{"compound": "trigonal Ru3Co2Ni intermetallic", "space_group": "P3m1", "method": "r²SCAN", "second-order elastic constant C13 [GPa]": 146.8, "second-order elastic constant C33 [GPa]": 456.4, "second-order elastic constant C44 [GPa]": 107.6, "maximum atom-resolved spin moment [μ_B]": 2.016, "ν_VRH": 0.278, "longitudinal sound speed in the polycrystalline material [km/s]": 6.413}
{"compound": "tetragonal TaAu2Cu intermetallic", "space_group": "P4/mmm", "method": "PBEsol", "second-order elastic constant C13 [GPa]": 179.8, "second-order elastic constant C33 [GPa]": 209.4, "second-order elastic constant C44 [GPa]": 110.6, "ν_VRH": 0.368, "longitudinal sound speed in the polycrystalline material [km/s]": 3.945, "polycrystalline transverse sound velocity [km/s]": 1.804}
{"compound": "Ti3Co5Al2", "space_group": "P4/mmm", "method": "PBEsol", "second-order elastic constant C13 [GPa]": 130.7, "second-order elastic constant C33 [GPa]": 295.6, "second-order elastic constant C44 [GPa]": 94.14, "maximum atom-resolved spin moment [μ_B]": 0.932, "ν_VRH": 0.311, "longitudinal sound speed in the polycrystalline material [km/s]": 6.574}
{"compound": "tetragonal lithium magnesium bismuth arsenide (Li2Mg2BiAs)", "space_group": "P-4m2", "method": "LDA", "second-order elastic constant C13 [GPa]": 25.58, "second-order elastic constant C33 [GPa]": 80.81, "second-order elastic constant C44 [GPa]": 32.69, "ν_VRH": 0.215}
{"compound": "hexagonal ordered Na0.5Li0.5O", "space_group": "P63/mmc", "method": "PBEsol", "second-order elastic constant C13 [GPa]": 26.17, "second-order elastic constant C33 [GPa]": 137.3, "second-order elastic constant C44 [GPa]": 31.48, "ν_VRH": 0.237, "longitudinal sound speed in the polycrystalline material [km/s]": 6.821, "polycrystalline transverse sound velocity [km/s]": 4.004}
{"compound": "rhombohedral vanadium ruthenium telluride (VRuTe3)", "space_group": "R-3", "method": "r²SCAN", "second-order elastic constant C13 [GPa]": 40.40, "second-order elastic constant C33 [GPa]": 70.45, "second-order elastic constant C44 [GPa]": 42.04, "highest phonon frequency at q = 0 for the cell used in the calculation [cm⁻¹]": 226.2, "maximum atom-resolved spin moment [μ_B]": 2.303, "ν_VRH": 0.301}
{"compound": "BaSrCuGe", "space_group": "R3m", "method": "PBEsol", "second-order elastic constant C13 [GPa]": 6.97, "second-order elastic constant C33 [GPa]": 30.69, "second-order elastic constant C44 [GPa]": 1.84, "ν_VRH": 0.312}
{"compound": "Be2SnGeP4", "space_group": "I-4", "method": "PBEsol", "second-order elastic constant C13 [GPa]": 55.47, "second-order elastic constant C33 [GPa]": 140.7, "second-order elastic constant C44 [GPa]": 69.00, "ν_VRH": 0.224, "longitudinal sound speed in the polycrystalline material [km/s]": 6.521, "polycrystalline transverse sound velocity [km/s]": 3.890}